{"compound": "CrAs", "space_group": "P6₃/mmc", "system": "(101̄0) face", "method": "r2SCAN meta-GGA", "E_ad (intact H₂O, r2SCAN) [eV]": -1.21}
{"compound": "CaHf₃N₄", "space_group": "R3̄m", "system": "(011̄8) face", "method": "r2SCAN meta-GGA", "E_ad (intact H₂O, r2SCAN) [eV]": -0.75}
{"compound": "Mn₄Co₃", "space_group": "R3̄", "system": "(112̄0) face", "method": "r2SCAN meta-GGA", "E_ad (intact H₂O, r2SCAN) [eV]": -0.84}
{"compound": "Ti4VC5", "space_group": "I4/mmm", "system": "(001) surface", "method": "r2SCAN meta-GGA", "E_ad (intact H₂O, r2SCAN) [eV]": -0.55}